{"compound": "wurtzite zinc sulfide", "space_group": "P6_3mc", "system": "Cr_Zn center, 5.56% Cr substitution", "method": "PBEsol", "net spin moment of the cell [μB]": 4, "largest spin moment on one atom [μB]": 3.264}
{"compound": "SrZrP2O8", "space_group": "P-1", "system": "Y_Zr center, 1/4 substitution", "method": "r2SCAN+rVV10", "net spin moment of the cell [μB]": 1, "largest spin moment on one atom [μB]": 0.309}
{"compound": "tetragonal lead titanate", "space_group": "P4mm", "system": "P_Ti center, 1/8 substitution", "method": "r²SCAN", "remark": "doubtful", "net spin moment of the cell [μB]": 1}
{"compound": "2H-barium nickelate", "system": "Re_Ni center, 1/6 substitution", "method": "mTASK", "net spin moment of the cell [μB]": 3, "largest spin moment on one atom [μB]": 1.233}
{"compound": "RbKBrI", "space_group": "P4/mmm", "system": "Se_I center, 1/8 substitution", "method": "PBEsol", "net spin moment of the cell [μB]": 0.998, "largest spin moment on one atom [μB]": 0.490}
{"compound": "Sr2MgMoO6", "space_group": "P-1", "system": "H substituting for O (site 1 of 3), 1 in 24", "method": "HSE06", "remark": "doubtful", "net spin moment of the cell [μB]": 1}
{"compound": "double perovskite strontium aluminum tantalate", "system": "As_O center, 1/24 substitution", "method": "SOGGA11", "net spin moment of the cell [μB]": 1, "largest spin moment on one atom [μB]": 0.273}
{"compound": "potassium zinc antimonide KZnSb", "space_group": "P-6m2", "system": "Al_Zn center, 1/8 substitution", "method": "r²SCAN", "remark": "doubtful: the moment doesn't fit the electron count, so bands are partly filled on this k-mesh", "net spin moment of the cell [μB]": 0.667, "largest spin moment on one atom [μB]": 0.111}
{"compound": "yttrium bromide", "system": "V_Y (q = 0) center in a sheet, periodic cell with 32 atoms", "method": "LDA", "net spin moment of the cell [μB]": 3, "largest spin moment on one atom [μB]": 0.490}
{"compound": "magnesium zirconium tantalum oxide MgZrTa2O8", "space_group": "P2", "system": "N_O center (site 2 of 4), 1/16 substitution", "method": "optB88-vdW", "net spin moment of the cell [μB]": 1, "largest spin moment on one atom [μB]": 0.666}
{"compound": "rubidium potassium magnesium hydride RbKMg2H6", "space_group": "P4/mmm", "system": "V_H (q = 0) center (site 2 of 3), periodic cell with 40 atoms", "method": "WC", "remark": "doubtful: a missing or small moment may come from starting with too little spin, or none", "net spin moment of the cell [μB]": 0.000, "largest spin moment on one atom [μB]": 0.000}
{"compound": "cubic tin dioxide", "space_group": "Pa-3", "system": "Mo_Sn center, 25% Mo substitution", "method": "r²SCAN", "net spin moment of the cell [μB]": 2}